Calculations on the reaction O-H* + MoCl5 → O-MoCl4* + HCl at a full inhibitor layer of dichlorodimethylsilane (bound by SiMe2Cl2 + H* → SiC2H6Cl* + HCl; 3.6 per nm²) on OH-terminated amorphous Al2O3 (7.2 OH nm⁻²) (lateral cell area 1.11 nm², under 10 Pa of gas) with transition-state theory on optB88-vdW//r2SCAN+rVV10 (remark: not checked against measurements; from a constrained structure, not a true saddle; one patch of a glass that a learned potential made; the final products' energy is unknown; the slab has a lower form; with estimated vibrations) yield a log10 of the net turnover frequency in s⁻¹ at 250 °C, neglecting competing reactions of -42.4, a log10 of the net turnover frequency in s⁻¹ at 400 °C, neglecting competing reactions of -33.5 and a log10 of the net turnover frequency in s⁻¹ at 550 °C, neglecting competing reactions of -27.8.
Calculations on the reaction [C2H3O2]* + AlMe2(OiPr) → Me* + [C2H3O2]AlMe(OiPr) (AlMe2(OiPr) = isopropoxodimethylaluminium) at a full inhibitor layer of acetic acid (bound by AcOH + OH* → C2H3O2* + H2O; 3.4 per nm²) on OH-terminated amorphous SiO2 (4.1 OH nm⁻²) (lateral cell area 1.45 nm², under 10 Pa of gas) with transition-state theory on ωB97M-V//r2SCAN+rVV10 (remark: not checked against measurements; an unconfirmed saddle; one patch of a glass that a learned potential made; the slab has a lower form; with estimated vibrations) yield a log10 of the net turnover frequency in s⁻¹ at 150 °C, neglecting competing reactions of -5.8, a log10 of the net turnover frequency in s⁻¹ at 250 °C, neglecting competing reactions of -5.1 and a log10 of the net turnover frequency in s⁻¹ at 350 °C, neglecting competing reactions of -4.8.
With transition-state theory on rev-vdW-DF2//r2SCAN+rVV10, we obtain for the reaction O-H* + RuCpEt(CO)2 → O-Ru(C5H5)(CO)2* + C2H6 (RuCpEt(CO)2 = dicarbonyl(cyclopentadienyl)(ethyl)ruthenium) on β-Si3N4(0001) with 6.0 × 10¹⁴ cm⁻² OH and 6.0 × 10¹⁴ cm⁻² NH (lateral cell area 1.50 nm², under 10 Pa of gas) (remark: this method missed its lab check on sticking probabilities; the slab has a lower form) a log10 of the net turnover frequency in s⁻¹ at 150 °C, neglecting competing reactions of -9.0, a log10 of the net turnover frequency in s⁻¹ at 250 °C, neglecting competing reactions of -7.5, a log10 of the net turnover frequency in s⁻¹ at 350 °C, neglecting competing reactions of -6.5 and a log10 of the net turnover frequency in s⁻¹ at 450 °C, neglecting competing reactions of -5.7.
With transition-state theory on rev-vdW-DF2//r2SCAN+rVV10, we obtain for the reaction MoO2Cl2 → MoO2Cl* + Cl* at a full inhibitor layer of bis(dimethylamino)dimethylsilane (bound by SiMe2(NMe2)2 → SiC4H12N* + C2H6N*; 1.1 per nm²), less one molecule per cell, on bare TiN(100) (1.78 nm² cell, gas at 10 Pa) (remark: not checked against measurements; its electronic state is in doubt; the product can fall back, so it assumes a further step that takes 1 s; with estimated vibrations) a log10 of the net turnover frequency in s⁻¹ at 250 °C, neglecting competing reactions of -5.3, a log10 of the net turnover frequency in s⁻¹ at 400 °C, neglecting competing reactions of -3.9 and a log10 of the net turnover frequency in s⁻¹ at 550 °C, neglecting competing reactions of -3.0.
With transition-state theory on r2SCAN+rVV10, we obtain for the reaction Hf(NMe2)4 → Hf(NMe2)3* + NMe2* (Hf(NMe2)4 = tetrakis(dimethylamido)hafnium) at a full inhibitor layer of acetic acid (bound by AcOH → C2H3O2* + ½ H2; 7.4 per nm²), less one molecule per cell, on bare tungsten(110) (lateral cell area 1.48 nm², under 10 Pa of gas) (remark: not checked against measurements; from a constrained structure, not a true saddle; the final products' energy is unknown; the inhibitors move aside, over an unknown barrier; with estimated vibrations) a log10 of the net turnover frequency in s⁻¹ at 150 °C, neglecting competing reactions of -44.6, a log10 of the net turnover frequency in s⁻¹ at 250 °C, neglecting competing reactions of -37.4 and a log10 of the net turnover frequency in s⁻¹ at 350 °C, neglecting competing reactions of -32.5.
With transition-state theory on rev-vdW-DF2//r2SCAN+rVV10, we obtain for the reaction [C4H7O]* + Hf(NEtMe)4 → NEtMe* + [C4H7O]Hf(NEtMe)3* (Hf(NEtMe)4 = tetrakis(ethylmethylamido)hafnium) at a full inhibitor layer of butanal (bound by butanal → C4H7O* + ½ H2; 3.8 per nm²) on bare ruthenium(0001) (lateral cell area 1.57 nm², under 10 Pa of gas) (remark: not checked against measurements; a product has no bond to the surface, and might desorb; from a constrained structure, not a true saddle; the product can fall back, so it assumes a further step that takes 1 s; with estimated vibrations) a log10 of the net turnover frequency in s⁻¹ at 150 °C, neglecting competing reactions of -23.3, a log10 of the net turnover frequency in s⁻¹ at 250 °C, neglecting competing reactions of -20.6 and a log10 of the net turnover frequency in s⁻¹ at 350 °C, neglecting competing reactions of -20.3.
Calculations on the reaction TaCl5 → TaCl2* + Cl* + Cl* + Cl* (in which further bonds part too) on bare molybdenum(110) (lateral cell area 1.12 nm², under 10 Pa of gas) with transition-state theory on rev-vdW-DF2//r2SCAN+rVV10 (remark: this method missed its lab check on sticking probabilities; a higher saddle may lie on the way; an upper limit; no saddle was found; other bonds change too) yield a log10 of the net turnover frequency in s⁻¹ at 150 °C, neglecting competing reactions of 4.1, a log10 of the net turnover frequency in s⁻¹ at 250 °C, neglecting competing reactions of 4.1, a log10 of the net turnover frequency in s⁻¹ at 350 °C, neglecting competing reactions of 4.0 and a log10 of the net turnover frequency in s⁻¹ at 450 °C, neglecting competing reactions of 4.0.
With transition-state theory on r2SCAN+rVV10, we obtain for the reaction O-H* + HfCp(NMe2)3 → O-Hf(C5H5)(NMe2)2* + HNMe2 (HfCp(NMe2)3 = (cyclopentadienyl)tris(dimethylamido)hafnium) at a full inhibitor layer of butylamine (bound by BuNH2 + OH* → C4H10N* + H2O; 4.2 per nm²) on OH-terminated amorphous HfO2 (6.7 OH nm⁻²) (lateral cell area 1.19 nm², under 10 Pa of gas) (remark: not checked against measurements; a higher saddle may lie on the way; a spectator ligand has slipped on or left its metal; a surface atom is drawn up, over an unknown barrier; from a constrained structure, not a true saddle; one patch of a glass that a learned potential made; the separated products may be too high; the true top may be higher; with estimated vibrations) a log10 of the net turnover frequency in s⁻¹ at 150 °C, neglecting competing reactions of -35.3, a log10 of the net turnover frequency in s⁻¹ at 250 °C, neglecting competing reactions of -30.0 and a log10 of the net turnover frequency in s⁻¹ at 350 °C, neglecting competing reactions of -26.3.
Calculations on the reaction O-H* + MoO2Cl2 → O-MoO2Cl* + HCl at a full inhibitor layer of acetylacetone (enol) (bound by Hacac + OH* → C5H7O2* + H2O; 3.0 per nm²), less one molecule per cell, on hydroxylated m-ZrO2(-111) with 4.5 bridging OH/nm² (lateral cell area 1.33 nm², under 10 Pa of gas) with transition-state theory on optB88-vdW//r2SCAN+rVV10 (remark: not checked against measurements; from a constrained structure, not a true saddle; the reference layer relaxed to a lower form; with estimated vibrations) yield a log10 of the net turnover frequency in s⁻¹ at 250 °C, neglecting competing reactions of 4.2, a log10 of the net turnover frequency in s⁻¹ at 400 °C, neglecting competing reactions of 4.2 and a log10 of the net turnover frequency in s⁻¹ at 550 °C, neglecting competing reactions of 4.1.
With transition-state theory on HSE06-D3(BJ)//r2SCAN+rVV10, we obtain for the reaction Si-H* + PCl3 → Si-PCl2* + HCl on hydrogen-terminated silicon (110) surface with one H atom on each topmost Si (lateral cell area 1.25 nm², under 10 Pa of gas) (remark: r2SCAN+rVV10 missed its lab check on sticking probabilities; with estimated vibrations) a log10 of the net turnover frequency in s⁻¹ at 150 °C, neglecting competing reactions of -20.1, a log10 of the net turnover frequency in s⁻¹ at 250 °C, neglecting competing reactions of -16.1, a log10 of the net turnover frequency in s⁻¹ at 350 °C, neglecting competing reactions of -13.4 and a log10 of the net turnover frequency in s⁻¹ at 450 °C, neglecting competing reactions of -11.4.
With transition-state theory on optB88-vdW//r2SCAN+rVV10, we obtain for the reaction Ru(EtCp)2 → Ru(EtCp)* + EtCp* (Ru(EtCp)2 = bis(ethylcyclopentadienyl)ruthenium) at a full inhibitor layer of aniline (bound by aniline → C6H6N* + ½ H2; 2.0 per nm²) on bare cobalt(0001) (lateral cell area 1.47 nm², under 10 Pa of gas) (remark: not checked against measurements; from a constrained structure, not a true saddle; the inhibitors move aside, over an unknown barrier; the product can fall back, so it assumes a further step that takes 1 s; with estimated vibrations) a log10 of the net turnover frequency in s⁻¹ at 150 °C, neglecting competing reactions of -8.7, a log10 of the net turnover frequency in s⁻¹ at 250 °C, neglecting competing reactions of -8.9 and a log10 of the net turnover frequency in s⁻¹ at 350 °C, neglecting competing reactions of -9.5.